Calculated properties

* monoclinic RuAsTe in P2$_1$/c, (0 0 1) surface plane, slab thickness = 11.7 Å: GGA-PBEsol surface energy per unit area 1.22 J m-2
* orthorhombic Ir$_4$AgCu in Amm2: GAM average volume per atom 14.7 Å^3/atom
* tetragonal Hf$_2$MnFeIr$_2$Al$_2$ in P$\bar{4}$m2, In at the Ir position (site 1 of 2), 1-in-8 replacement: PET-OMat-S (machine-learned potential) substitution energy 3.22 eV
* ScBiTe$_3$, neutral antisite Sc on the Bi sublattice in a sheet, 35-atom simulation cell, with respect to the elemental phases: GGA-PBEsol E$_f$ -2.55 eV
* FeIr4Co3 in C2/m, Ni substituting for Ir, 1 in 16: r²SCAN (remark: doubtful: the cells may be in different spin or electronic states, so their differences needn't come from the stated change) c-axis lattice parameter 7.637 Å, volume change per atom -1.778 %
* tetragonal ZrAu in P4/mmm: MACE-MPA-0 (machine-learned potential) formation energy -0.49 eV per atom
* tetragonal VCoNi$_2$ in P4/mmm: HSE (remark: doubtful: it includes the strain energy of another functional's geometry) mixing enthalpy with respect to Pm$\bar{3}$m VCo$_3$ and Pm$\bar{3}$m VNi$_3$ 34.29 meV atom⁻¹
* orthorhombic Mo$_4$AgCuAl$_{10}$ in Pmmm, neutral O interstitial, 32-atom supercell: r²SCAN DOS within ~0.4 eV of E$_F$ 0.162 states/eV per atom
* orthorhombic VSnS$_4$ in Imma, (1 1 0) surface plane, slab thickness = 4.9 Å: r²SCAN+rVV10 DOS within ~0.2 eV of E$_F$ 0.267 states/eV per atom, largest local spin magnetic moment μ$_{spin}$ 0.507 μ_B
* rhombohedral BaMg$_2$As$_2$O$_8$ in R$\bar{3}$, neutral Xe interstitial, 52-atom simulation cell, with respect to the elemental phases: rev-vdW-DF2 (remark: doubtful: it includes the strain energy of another functional's geometry) E$_f$ 5.60 eV
* orthorhombic Sr$_2$Au$_2$Al in Fdd2, (1 0 0) surface plane, slab thickness = 8.1 Å: HSE WF 2.90 eV
* monoclinic Tl$_2$ReBr$_6$ in C2/m, sheet, 2-layer slab: vdW-DF2 (remark: not the ground state) largest local spin magnetic moment μ$_{spin}$ 2.263 μ_B
* tetragonal Sc$_3$Ru$_2$Al in P4/mmm, (1 1 0) surface plane, slab thickness = 6.9 Å: HSE (remark: doubtful: it includes the strain energy of another functional's geometry) surface energy per unit area 1.96 J m-2
* rhombohedral LiCrSe$_2$ in R$\bar{3}$m, (11$\bar{2}$0) surface plane, slab thickness = 3.7 Å: PBEsol+U+SOC magnetic moment 0.75 μB/atom
* Ag2CuIn4 in C2/m, (110) surface, 8.1 Å film: r²SCAN avg. NN distance r$_{NN}$ 2.696 Å, slab thickness between the outermost nuclei 7.217 Å, smallest interatomic separation 2.659 Å
* monoclinic FrRbO$_4$ in C2/m, F at the O position (site 1 of 2), 1-in-16 replacement: GGA-PBEsol DOS within ~0.4 eV of E$_F$ 1.234 states/eV per atom